magnesium gallium selenide (Fd-3m) by GGA-PBEsol => me* 0.37 mₑ
TiRhNiCu (Pmmm) by OFR2 => ΔEf -0.5 eV per atom
Ta4ZnGeC2 (P-6m2) by DFT-LDA => density of states within about 0.2 eV of the Fermi energy 0.409 states/eV per atom
Ca4Pd (Pm-3m) by PET-OMat-S (machine-learned potential) => polycrystalline shear modulus in the Voigt-Reuss-Hill approximation 14.43 GPa, polycrystalline Young's modulus (Hill) 36.33 GPa, elastic stiffness coefficient c11 54.46 GPa, elastic stiffness coefficient c12 10.41 GPa, elastic stiffness coefficient c44 10.80 GPa, Poisson's ratio (Hill) 0.259